Computed values

DFT (PBEsol) run on h-BN [P63/mmc], Be on B's site next to interstitial H, at the measured lattice, charge 0, Cs symmetry finished: d(H–N) at the defect = 1.044 angstrom, H...N separation between the hydrogen of the defect and the closest acceptor it points towards = 2.331 angstrom